Computed values

Within rev-vdW-DF2, the elementary step *CH$_{3}$CH$_{2}$I → *CH$_{3}$CHI + *H on Rh(111) in the presence of 1.9 adsorbed MeCp per nm² (1.57 nm² cell) (remark: this method missed its lab check on clean surfaces' barriers; any barrier to entering the layer is left out; only an estimate, as no saddle converged; further bonds break past the saddle; the top lies below the separated reactants or products) is found to have an energy of the transition state relative to the gas-phase reactant of -0.77 eV.
Within optB88-vdW//rev-vdW-DF2, the elementary step Ir(acac)3* → Ir(CH$_{3}$C(O)CC(CH$_{3}$)O)(acac)2* + H* on Ir(211) with 5.5 CO nm⁻² preadsorbed (1.82 nm² cell, acac: acetylacetonate) (remark: the same calculation in rev-vdW-DF2 missed its lab check on clean surfaces' barriers; any barrier to entering the layer is left out) is found to have an energy of the transition state relative to the gas-phase reactant of -1.75 eV.
Within optB88-vdW//rev-vdW-DF2, the reaction MoH2Cp2* → MoHCp2* + H* on Mo(111) (remark: the same calculation in rev-vdW-DF2 missed its lab check; it probably has a faster way to split) is found to have an energy of the transition state relative to the gas-phase reactant of -5.00 eV.
Within RPBE//rev-vdW-DF2, the reaction NH3* → NH2* + H* on Ru(10-15) precovered with 1.2 dmbd per nm² (1.69 nm² cell, dmbd: 2,3-dimethylbutadiene) (remark: any barrier to entering the layer is left out) is found to have an energy of the transition state relative to the gas-phase reactant of 0.15 eV.
the reaction Cu(hfac)(cod)* → Cu(CF3C(O)CC(CF3)O)(cod)* + H* on Al-terminated θ-CuAl2(001) precovered with 3.8 CH3 per nm² (1.83 nm² cell, cod: 1,5-cyclooctadiene, hfac: hexafluoroacetylacetonate) was studied in optB88-vdW//rev-vdW-DF2 (remark: the same calculation in rev-vdW-DF2 missed its lab check on clean surfaces' barriers; the surface itself rearranges; the search may have missed a lower arrangement of the layer), where its energy of the transition state relative to the gas-phase reactant equals -1.18 eV.
the reaction ScCp3* → ScCp2* + (Cp)* on Al/Sc-terminated Al3Sc(111) precovered with 3.4 C2H5 per nm² (2.03 nm² cell) was studied in RPBE//rev-vdW-DF2 (remark: the layer rearranges into a higher form than its reference, and a lower one may exist; any barrier to entering the layer is left out; only an estimate, as no saddle converged), where its energy of the transition state relative to the gas-phase reactant equals 1.10 eV.
Within RPBE//rev-vdW-DF2, Co(CH$_{2}$CHCH$_{2}$)(CO)$_{3}$* → Co(CH$_{2}$CHCH)(CO)$_{3}$* + H* over Si-terminated CoSi$_{2}$(111) in the presence of 5.4 CH$_{3}$ per nm² (1.49 nm² cell) (remark: the surface itself rearranges; any barrier to entering the layer is left out) is found to have an energy of the transition state relative to the gas-phase reactant of 1.87 eV.
Within RPBE//rev-vdW-DF2, the decomposition of surface-bound SiH$_{3}$N(CH$_{3}$)$_{2}$ to surface-bound SiH$_{2}$N(CH$_{3}$)$_{2}$ and H on Si-terminated MnP-type RhSi(011) (b < a < c) bearing a Cl precoverage of 7.6 per nm² (1.58 nm² cell) (remark: the layer rearranges into a higher form than its reference, and a lower one may exist) is found to have an energy of the transition state relative to the gas-phase reactant of 1.34 eV and an energy of the transition state less that on the clean surface, both relative to the gas of 1.89 eV.
SiH$_{4}$* scission to SiH$_{3}$* + H* on Si-terminated IrSi (011) (axis convention b < a < c) precovered by 5.7 F nm⁻² (1.57 nm² cell) was studied in RPBE//rev-vdW-DF2 (remark: the layer has a lower arrangement that the search missed; the saddle has no imaginary mode on a rigid slab; the surface itself rearranges; the layer rearranges into a lower form than its reference), where its energy of the transition state relative to the gas-phase reactant equals -0.47 eV.
Within rev-vdW-DF2, AlI* → Al* + I* on Al/Rh-terminated RhAl(110) with 7.9 P/nm² preadsorbed (1.01 nm² cell) (remark: this method missed its lab check on clean surfaces' barriers; the layer has a lower arrangement that the search missed; the surface itself rearranges; counts from the reactant's rearranged layer; the search may have missed a lower arrangement of the layer) is found to have an energy of the transition state relative to the gas-phase reactant of -0.94 eV and an energy of the transition state less that on the clean surface, both relative to the gas of 1.72 eV.
Within r2SCAN+rVV10//rev-vdW-DF2, the reaction WO2Cl2* → WO2Cl* + Cl* on Si-terminated tetragonal WSi2(112) precovered with 4.8 CH3 per nm² (1.24 nm² cell) (remark: the same calculation in rev-vdW-DF2 missed its lab check on clean surfaces' barriers; the barrier may be far too high, as the path may not begin at the reactant's lowest pose; the saddle has no imaginary mode on a rigid slab; the surface itself rearranges; the layer rearranges into a higher form than its reference, and a lower one may exist) is found to have an energy of the transition state relative to the gas-phase reactant of -0.03 eV and an energy of the transition state less that on the clean surface, both relative to the gas of 2.51 eV.
the MoSi$_{2}$(112) surface reaction MoCl$_{5}$* → MoCl$_{4}$* + Cl* (tetragonal structure, Si-terminated slab, 4.8 at./nm² of preadsorbed Cl) (1.24 nm² cell) was studied in rev-vdW-DF2 (remark: this method missed its lab check on clean surfaces' barriers; the surface itself rearranges; the layer rearranges into a higher form than its reference, and a lower one may exist), where its energy of the transition state relative to the gas-phase reactant equals -0.74 eV and its energy of the transition state less that on the clean surface, both relative to the gas equals 2.66 eV.
the reaction SiH$_{3}$Cl* → SiH$_{3}$* + Cl* on Si-terminated PtSi(011) (axes b < a < c) precovered with 15.8 Si per nm² (1.58 nm² cell) was studied in RPBE//rev-vdW-DF2 (remark: the search may have missed a lower arrangement of the layer), where its energy of the transition state relative to the gas-phase reactant equals 0.70 eV.
Within r2SCAN+rVV10//rev-vdW-DF2, the dissociation of adsorbed CoH(PF$_{3}$)$_{4}$ into adsorbed CoH(PF$_{3}$)$_{3}$ and PF$_{3}$ on the Co/Si-terminated CoSi(100) surface already bearing 2.6 PF$_{3}$ per nm² (1.56 nm² cell) (remark: the same calculation in rev-vdW-DF2 missed its lab check on clean surfaces' barriers; the energy of spin polarization is rev-vdW-DF2's; any barrier to entering the layer is left out; an earlier saddle may be higher; the slab's lower magnetic state isn't used) is found to have an energy of the transition state relative to the gas-phase reactant of -0.98 eV.
Within RPBE//rev-vdW-DF2, the reaction Ni(iPr-dad)2* → Ni(CH3CH(CH3)NCHCHNC(CH3)CH3)(iPr-dad)* + H* on Ni(111) (iPr-dad: 1,4-diisopropyl-1,4-diazabutadiene) (remark: the barrier may be far too high, as the path may not begin at the reactant's lowest pose) is found to have an energy of the transition state relative to the gas-phase reactant of 2.05 eV.
Within optB88-vdW//rev-vdW-DF2, the reaction Ni(dmap)2* → Ni(CH3N(CH3)CHCH(CH3)O)(dmap)* + H* on Ni/Si-terminated NiSi(111) precovered with 3.9 I per nm² (1.54 nm² cell, dmap: 1-dimethylamino-2-propoxide) (remark: the same calculation in rev-vdW-DF2 missed its lab check on clean surfaces' barriers; the barrier may be far too high, as the path may not begin at the reactant's lowest pose; the layer rearranges into a higher form than its reference, and a lower one may exist; any barrier to entering the layer is left out) is found to have an energy of the transition state relative to the gas-phase reactant of -1.77 eV.
the RuCl4* → RuCl3* + Cl* step on CsCl-type RuSi(110) with Ru/Si termination and a N(CH3)2 precoverage of 4.1 nm⁻² (0.97 nm² surface supercell) was studied in r2SCAN+rVV10//rev-vdW-DF2 (remark: the same calculation in rev-vdW-DF2 missed its lab check on clean surfaces' barriers; the saddle has no imaginary mode on a rigid slab; the surface itself rearranges; the layer rearranges into a higher form than its reference, and a lower one may exist; any barrier to entering the layer is left out; may be bound too weakly, as this method favours another spin), where its energy of the transition state relative to the gas-phase reactant equals -1.27 eV.
Within r2SCAN+rVV10//rev-vdW-DF2, H loss from adsorbed CH$_{3}$CCH to give CH$_{3}$CC* and H* on the Al/Ni termination of NiAl(110) after preadsorption of 5.3 Al(CH$_{3}$)/nm² (0.94 nm² cell) (remark: the same calculation in rev-vdW-DF2 missed its lab check on clean surfaces' barriers; the layer rearranges into a higher form than its reference, and a lower one may exist; any barrier to entering the layer is left out) is found to have an energy of the transition state relative to the gas-phase reactant of -0.38 eV.
the reaction Si3H8* → SiH3SiH2* + SiH3* on Si-terminated NbSi2(10-12) precovered with 9.1 Cl per nm² (1.53 nm² cell) was studied in optB88-vdW//rev-vdW-DF2 (remark: the same calculation in rev-vdW-DF2 missed its lab check on clean surfaces' barriers; the layer has a lower arrangement that the search missed; the surface itself rearranges; the layer rearranges into a higher form than its reference, and a lower one may exist; the search may have missed a lower arrangement of the layer; may include a further rebuilding of the surface; getting through the layer probably has a higher barrier; only an estimate, as no saddle converged), where its energy of the transition state relative to the gas-phase reactant equals 1.25 eV.
Within RPBE//rev-vdW-DF2, the reaction AlH3(N(CH3)3)* → AlH3* + N(CH3)3* on Al-terminated γ-TiAl(110) precovered with 8.8 CH3 per nm² (1.37 nm² cell) (remark: the surface itself rearranges; counts from the reactant's rearranged layer; the search may have missed a lower arrangement of the layer; may include a further rebuilding of the surface; the layer is metastable; only an estimate, as no saddle converged) is found to have an energy of the transition state relative to the gas-phase reactant of 0.01 eV and an energy of the transition state less that on the clean surface, both relative to the gas of 0.22 eV.
Within r2SCAN+rVV10//rev-vdW-DF2, the decomposition of IrCl(CO)$_{3}$* to IrCl(CO)$_{2}$* + CO* on CH$_{3}$CH(CH$_{2}$)CH$_{3}$-covered Al/Ir-terminated IrAl(110) at 2.0 CH$_{3}$CH(CH$_{2}$)CH$_{3}$/nm² (1.02 nm² cell) (remark: the same calculation in rev-vdW-DF2 missed its lab check on clean surfaces' barriers; further bonds break past the saddle) is found to have an energy of the transition state relative to the gas-phase reactant of -3.52 eV.